Crystal & Symmetry & Case & experiment & Method & Remark & Result \\
\hline
NaTl$_3$Ag$_2$Mg$_2$Hg$_2$S$_{10}$ & C222, No. 21 & - & - & DFT (r2SCAN) & - & rigidity modulus 14 GPa; Young's modulus E 38 GPa \\
SrAgSF & P4/nmm & - & - & r2SCAN+rVV10 & - & average volume per atom 18.5 Å³/atom \\
Ba$_4$Mn$_4$CrO$_3$(PO$_4$)(P$_2$O$_7$)$_3$ & P1, No. 1 & - & - & r2SCAN+U & the magnetic order is undecided & maximum atomic magnetic moment μ$_{max}$ 4.20 μB; magnetic polarization J 0.02 T; energy change from FM to the most stable non-FM ordering -11 meV per magnetic atom \\
Gd$_{25}$Rh$_{53}$ & P$\bar{6}$m2, No. 187 & - & - & DFT (r2SCAN) & - & rigidity modulus 62 GPa; Young's modulus E 164 GPa \\
MgZn(CN$_2$)$_2$ & I2$_1$2$_1$2$_1$, No. 24 & - & - & DFT (r2SCAN) & - & bulk modulus 69 GPa \\
Ac$_2$Ni$_2$Ga (010) surface & Immm, No. 71 & spin polarization neglected & - & DFT (r2SCAN) & - & vacuum work function 3.23 eV \\
α-ZrSi & Pnma & (001) surface & - & DFT (r2SCAN) & - & vacuum work function 3.54 eV \\
ScMnCu$_4$ (111) surface & F$\bar{4}$3m, No. 216 & - & - & learned potential, on a structure that it relaxed and DFT didn't & - & E$_{ads}$(C) from an ML potential on its own relaxed geometry without DFT relaxation 1.86 eV \\
Tl4RhRu3O14 & Pmma & - & - & DFT (r2SCAN) & the magnetic order is undecided & maximum atomic magnetic moment μ$_{max}$ 1.22 μB; magnetic polarization J 0.00 T; modulus of the electron spin polarization P(E$_F$) 0.00 %; energy change from FM to the most stable non-FM ordering -11 meV per magnetic atom \\
Sc$_3$HfN$_4$ & Cmmm, No. 65 & - & - & DFT (r2SCAN) & - & E$_{form}$ -2.18 eV per atom \\
Mg$_3$AsN & P6$_3$/mmc, No. 194 & - & - & hybrid DFT (HSE06) & - & calculated smallest direct gap 1.92 eV; calculated SOC-corrected band gap 1.84 eV \\
K$_9$Ti$_5$ON$_9$ & Ima2, No. 46 & - & - & r2SCANh & - & average volume per atom 18.6 Å³/atom \\
Nb2S & P4/nmm & - & - & DFT (r2SCAN) & - & crystal density 6.83 g/cm^3; formation energy with respect to competing phases 28 meV/atom; E$_{coh}$ per atom 6.04 eV per atom; Fermi-level density of states 0.70 per eV per atom \\
K$_3$MoO$_4$(OH) & Pnma, No. 62 & - & - & hybrid DFT (HSE06) & - & calculated smallest direct gap 5.20 eV; calculated SOC-corrected band gap 5.19 eV; crystal density 2.57 g/cm^3; formation energy with respect to competing phases -2 meV/atom \\
TaN (10$\bar{1}$1) surface & P6$_3$/mmc, No. 194 & - & TaN (phase not stated): work function 4.3 eV (film, approximate, gate metal) & DFT (r2SCAN) & - & vacuum work function 4.05 eV \\
RbSc(CO$_3$)$_2$ & R$\bar{3}$, No. 148 & - & - & DFT (r2SCAN) & - & bulk modulus 47 GPa \\
NiBeZn & I4mm, No. 107 & - & - & DFT (r2SCAN) & - & crystal density 7.08 g/cm^3; formation energy with respect to competing phases 110 meV/atom; E$_{coh}$ per atom 3.53 eV per atom; Fermi-level density of states 0.39 per eV per atom \\
BiFeO$_4$ & I4$_1$md, No. 109 & - & - & r2SCAN+U+rVV10 & - & average volume per atom 12.0 Å³/atom \\
SrLaCoRuSi2 & P-4m2 & - & - & DFT (r2SCAN) & - & crystal density 5.38 g/cm^3; E$_{coh}$ per atom 4.96 eV per atom; Fermi-level density of states 0.506 per eV per atom \\
CsTi$_2$W$_8$Si$_{20}$N$_{40}$ & Pm, No. 6 & - & - & DFT (r2SCAN) & - & bulk modulus 74 GPa \\
TiCl$_2$ & P6$_3$/mmc, No. 194 & - & - & hybrid DFT (HSE06) & - & calculated smallest direct gap 1.36 eV \\
RuTeSe & R$\bar{3}$, No. 148 & spin polarization neglected & - & r2SCAN+rVV10 & - & average volume per atom 19.9 Å³/atom \\
Ca$_3$Bi$_2$Fe$_2$O$_9$ & Cmc2$_1$, No. 36 & - & - & DFT (r2SCAN) & - & crystal density 5.59 g/cm^3; formation energy with respect to competing phases 44 meV/atom; E$_{coh}$ per atom 5.00 eV per atom \\
ordered Mg$_{0.5}$Hg$_{0.5}$S & I$\bar{4}$2d, No. 122 & - & - & hybrid DFT (HSE06) & - & calculated smallest direct gap 2.26 eV \\